First-principles data

compound  symmetry  system  functional  result  observed
MgTe  Fm-3m  +0.5% biaxial strain in the (001) plane  GW (G0W0 from PBE)  theoretical band gap 1.16 eV  unstrained MgTe (phase not stated): band gap = 3.49 eV
SnWO₅  Cc, #9  -3% uniaxial strain along [010]  HSE06@PBE  theoretical minimum direct energy gap 3.466 eV  -